Computed values

formula; symmetry; system; method; remark; result
GeSi4O10; F222; neutral O vacancy (site 2 of 3), 30-atom cell, from the pure elements; r2SCAN; doubtful: two programs disagree under PBEsol; defect formation energy 6.1 eV
ZrLaSi; P4/nmm, #129; Ta replacing Zr (TaZr), 1 in 8; PBEsol; -; density of states within about 0.4 eV of the Fermi level 1.099 states/eV per atom
SrBaSi(1 1 0) surface; F-43m, #216; 5.5 Å film; N12-SX; -; electron affinity 1.7 eV
Bi5NbLa3; P63/mcm, #193; -; PET-OMat-S (machine-learned potential); -; volume 30 Å³/atom
HfBi3; Cmcm; -; optB88-vdW; -; density of states within about 0.4 eV of the Fermi level 0.570 states/eV per atom
Ir6Ta7(10-11) surface; R-3m, #166; 8.9 Å film; PBEsol; -; work function 4.6 eV
MoTiC(1 1 0) surface; I41md, #109; 6.0 Å film; HSE06; -; density of states within about 0.2 eV of the Fermi level 0.305 states/eV per atom
GaNi9V2; P4/mmm, #123; Si replacing Ga (Si_{Ga}), 1 in 4; PBEsol; doubtful; net spin moment of the cell 2.155 μB
NbTaIn2O8; P2, #3; -; evGW0@r2SCAN; -; theoretical band gap 5.3 eV
MnCoNiSe3; P21/m; sheet, 1 layer; SOGGA; doubtful; net moment 0.1 μB/atom
Pb3S2Se; Immm; (100) surface, 8.4 Å film; SG4; -; electron affinity 3.2 eV
beta-BeO; -; Se replacing Be (SeBe), 6.25% Se; HSE06; -; "lattice constant a 4.748 Å; lattice constant c 2.710 Å; mean distance from the doped site to its 4 nearest neighbours 2.116 Å; change in volume per atom 7.690 %"
AlFe2(0001) surface; P-3m1, #164; 12.7 Å film; PBEsol; -; net moment 1.4 μB/atom
InPbCsCl6; P312, #149; Au replacing Pb (AuPb), 1 in 6; HSE06; -; "theoretical gap between filled and empty levels 1.880 eV; net spin moment of the cell 1 μB; largest spin moment on one atom 0.489 μB"
NbBiBa2O6; C2/m, #12; -; r2SCAN; -; energy of formation -2.7 eV/atom
Al2Pt7CaBa2; R-3m, #166; -; r2SCAN; -; "lattice constant a 5.625 Å; lattice constant c 25.89 Å"
AlSiCN; P3m1, #156; Bi replacing Si (BiSi), 1 in 18; TM; -; "net spin moment of the cell 1 μB; largest spin moment on one atom 0.171 μB"
monoclinic NbInO4(0 1 0) surface; -; 5.8 Å film; r2SCAN+SOC; -; electron affinity 3.9 eV
ScYTe(1 0 0) surface; P4/nmm, #129; 10.5 Å film; PET-OMat-S (machine-learned potential); -; surface energy 0.8 J/m2
CdZn3O4; Pm; neutral Zn vacancy (site 2 of 6), 32-atom cell, from the pure elements; r2SCAN; -; defect formation energy 5.9 eV
Au4Rb3CsO4; Imm2, #44; -; PBEsol; -; "transverse speed of sound in a polycrystal 1.284 km/s; elastic Debye temperature 147.9 K"
Ga2Nb5Sb; I4/mcm, #140; neutral Nb monovacancy (VNb) (11-fold site), 32-atom cell; PBEsol; -; density of states within about 0.4 eV of the Fermi level 0.530 states/eV per atom
Cs2SnCl2At2; I4/mmm; -; r2SCAN+D3(BJ)-ATM; -; energy of formation -1.6 eV/atom
PtCaRa2O6; Fm-3m, #225; N replacing O (NO), 1 in 24; r2SCAN; -; substitution energy 4.0 eV